First-principles data

compound & case & method & remark & result \\
\hline
Ge–H bond-breaking reaction between HF and the GeH(GeH3)2–H cluster model of Ge in water & no further explicit waters, etchant at 1 mol/L, direct path with no adduct & ωB97M-V/SMD//B3LYP-D4 & this method missed its lab check & relative electronic energy of the pre-reactive complex (separated reactants set to zero) -8.6 kJ mol⁻¹; electronic energy of the transition state relative to the separated reactants (Ge-F forms, Ge-H breaks and H transfer) 140.1 kJ/mol; ΔEel(separated reactants → product complex) -27.6 kJ mol⁻¹ \\
gas-phase reaction Zr(NMe2)3(OH) → Zr(NMe2)2(OH) + NMe2 & - & a collision-limit estimate on r2SCAN-D4//PBE0-D3(BJ) & not checked against measurements & upper-bound log10 k(p→∞) at 200 °C, with k in s⁻¹ -18.5; upper-bound log10 k(p→∞) at 300 °C, with k in s⁻¹ -12.0; upper-bound log10 k(p→∞) at 400 °C, with k in s⁻¹ -7.4 \\